tetragonal CrNb2TaN2 (P4/nmm, no. 129), nickel dopant on a chromium site (Ni_Cr), site fraction 1/8 | r2SCAN+rVV10 | substitutional energy: 0.99 eV
monoclinic GaBa2Te4 (P2_1/m, no. 11), neutral hydrogen interstitial defect (H_i), 28-site supercell, all Δμ = 0 relative to the elemental phases | GGA-PBEsol (remark: doubtful) | defect formation enthalpy ΔHf: 1.12 eV
Sc4Ge2O (I4/mmm), (100) surface, 4.1 Å film | r2SCAN meta-GGA | workfunction: 2.98 eV
tetragonal Pd2RuTa (P4/mmm, no. 123), hafnium dopant on a tantalum site (Hf_Ta), site fraction 1/8 | optB88-vdW (remark: doubtful: it includes the strain energy of another functional's geometry) | substitutional energy: -0.98 eV
monoclinic Cr5Sc (C2/m, no. 12) | r2SCAN meta-GGA | unit-cell edge length a: 9.431 angstrom | lattice parameter b: 2.902 angstrom | lattice constant c: 5.880 angstrom | density ρ: 6.648 g cm⁻³ | mean distance to the closest neighbouring atom: 2.451 angstrom | lattice angle β of the conventional cell: 108.8 degrees
SrRhZn (Pnma), (110) surface, 7.7 Å film | r2SCAN meta-GGA | D(E) averaged from about 0.2 eV below to about 0.2 eV above EF: 0.489 states/eV per atom
SnHfSe3 (P21/m) | r2SCAN+rVV10 | formation energy from the elements: -1.04 eV/atom
tetragonal SnSc2 (P4/nmm, no. 129) | r2SCAN meta-GGA | D(E) averaged from about 0.4 eV below to about 0.4 eV above EF: 0.739 states/eV per atom
orthorhombic Al3NiCoIr (Amm2, no. 38), (010) slab, film 6.2 angstroms in thickness | r2SCAN meta-GGA | mean distance to the closest neighbouring atom: 2.476 angstrom | separation of the film's two opposite outermost atomic planes: 4.238 angstrom | smallest interatomic separation: 2.426 angstrom
monoclinic AgBa4Ge (C2/c, no. 15), neutral missing barium atom (v_Ba) (site 1 of 2), calculated in a cell of 24 atoms | OFR2 | D(E) averaged from about 0.4 eV below to about 0.4 eV above EF: 0.907 states/eV per atom
trigonal Al2YbGe2 (P-3m1, no. 164), (0001) slab, film 6.7 angstroms in thickness | HSE12s+SOC (remark: doubtful) | computed band gap: 0.63 eV
BaGa (I4/mmm), (100) surface, 3.7 Å film | rVV10+SOC | D(E) averaged from about 0.2 eV below to about 0.2 eV above EF: 1.540 states/eV per atom
TiWCo3Al3 (P-4m2) | PBEsol+DMFT | maximum long-time d-shell magnetic moment in the paramagnetic phase: 0.403 Bohr magnetons | instantaneous d-shell moment (maximum over sites): 1.653 Bohr magnetons
trigonal SnTiS2Se2 (P3m1, no. 156), phosphorus dopant on a selenium site (P_Se) (site 3 of 4), site fraction 1/16 | optB86b-vdW (remark: doubtful: it includes the strain energy of another functional's geometry) | substitutional energy: 1.32 eV
tetragonal PtTa2 (I4/mmm, no. 139), (001) slab, film 12.7 angstroms in thickness | TM | workfunction: 5.11 eV
BaPdS2 (Cmcm) | HSEsol | computed band gap: 1.44 eV